Computed values

Calculations on Cd6S2Se3Te (Pm) (+1.6% uniaxial strain along [001]) with GLLB-SC yield an electron effective mass m* of 0.11 m0.

Calculations on BaCuBiS3 (P21/m) with r²SCAN yield an electron effective mass m* of 0.44 m0.

Calculations on Cs2Ba2PAs (P4mm) with GGA-PBEsol yield an electron effective mass m* of 0.29 m0.

Calculations on cubic CaSiO3 perovskite (Pm-3m) (-2.25% biaxial strain in the (001) plane, other dimensions held) with WC yield an electron effective mass m* of 0.54 m0.

Calculations on carbon diselenide (P4_2/mnm, No. 136) (external pressure of 0.5 GPa) with rVV10 yield an electron effective mass m* of 0.75 m0.

With GGA-PBEsol, we obtain for rubidium fluoride (Fm-3m, No. 225) (in the CsF lattice) an electron effective mass m* of 0.50 m0.

With rev-vdW-DF2, we obtain for ordered Ga0.5Al0.5Se (P-6m2, No. 187) (under biaxial strain of -3% in the (0001) plane, other dimensions fixed) an electron effective mass m* of 0.55 m0.

With rev-vdW-DF2, we obtain for SnS2O8 (C2/m) (at 2 GPa) an electron effective mass m* of 0.72 m0.

Calculations on Mg2Sn3ZnO6 (Pm, No. 6) with rev-vdW-DF2 yield an electron effective mass m* of 0.56 m0.

Calculations on NaAg2GaCl6 (R3, No. 146) with GGA-PBEsol yield an electron effective mass m* of 0.37 m0.

Calculations on C6H2F4O2 (P2_1/c, No. 14) (biaxial ε∥ = +1%, (010) plane) with DFT-LDA yield an electron effective mass m* of 0.73 m0.

Calculations on Na2K2ZnBi2 (R-3m) with HSE yield an electron effective mass m* of 0.16 m0.